DFT results

[HSE06@PBE] ordered In0.25Al0.75N (P3m1), -1.2% uniaxial strain along [0001]: calculated band gap = 2.69 eV
[r²SCAN+rVV10] NaAuC2N2 (R-3), at 2.5 GPa: calculated band gap = 1.04 eV
[HSE06@PBE] ordered In0.5Ga0.25Al0.25N (Pm): calculated band gap = 1.59 eV
[DFT (r2SCAN)] ScTaO4 (Pmn21): calculated band gap = 4.65 eV
[DFT (r2SCAN)] AgZn (Pm-3m), on the lattice of CuZn: calculated band gap = 0.00 eV [observed: unstrained AgZn (phase not stated): band gap = 0 eV (metallic, no gap)]
[HSEsol] ScSbO4 (Cmmm), +5.4% shear strain between [001] and [010]: calculated band gap = 2.96 eV
[PBE+D3+SOC] KSrCl3 (P4/mbm): calculated band gap = 4.76 eV
[RPBE] GeBiSbTe4 (C2/m), -1.6% biaxial strain in the (001) plane: calculated band gap = 0.00 eV [observed: unstrained GeBiSbTe4 (trigonal, R-3m): band gap = 0.2 eV]
[HSE06@PBE] wurtzite AlSb: calculated band gap = 1.51 eV [observed: AlSb (zincblende, F-43m): band gap = 1.6 eV (0 K)]
[DFT-PBE] ordered Hg0.8Zn0.2Se (I-4m2): calculated band gap = 0.00 eV
[DFT-PBEsol] Ge2SiN4 (Cc), +1.5% biaxial strain in the (100) plane: calculated band gap = 2.40 eV
[LDA+U] H2CoO2 (P-3m1): calculated band gap = 0.00 eV
[hybrid DFT (HSE06)] cubic LaAlO3 (Pm-3m), +4.5% biaxial strain in the (111) plane: calculated band gap = 4.51 eV [observed: unstrained LaAlO3 (perovskite, R-3c): band gap = 5.6 eV]
[DFT (r2SCAN)] Ba2SnTiO6 (P4/mmm), started as Pmm2: calculated band gap = 3.01 eV
[HSE06@PBE] Hf2ZrS6 (R-3), -1% biaxial strain in the (0001) plane: calculated band gap = 1.64 eV
[DFT (LDA)] PbSnI4, atomically thin sheet: calculated band gap = 1.98 eV
[WC] SnBiSbSe4 (R3m), +2% uniaxial strain along [0001], other dimensions held: calculated band gap = 0.00 eV
[DFT-PBE] Na3Cl2Br (P-6m2): calculated band gap = 3.90 eV
[HSE06@PBE] ordered Cd0.25Zn0.75Se0.5Te0.5 (Pm), -1.2% biaxial strain in the (001) plane: calculated band gap = 1.38 eV
[AM05] MgSnC2N4 (C2/m): calculated band gap = 0.51 eV
[DFT-PBE] Ni3SO6 (R3), spins alternating (10-10) planes: calculated band gap = 0.49 eV
[GW (G0W0@PBEsol)] 4H-SiC, -4.5% biaxial strain in the (0001) plane, other dimensions held: calculated band gap = 2.77 eV [observed: unstrained SiC (4H, P63mc): band gap = 3.23 eV (approximate)]
[rSCAN] ordered ReS0.25Se0.25Te1.5 (P3m1): calculated band gap = 0.00 eV
[DFT (r2SCAN)] InAlAsCl (R3m): calculated band gap = 1.39 eV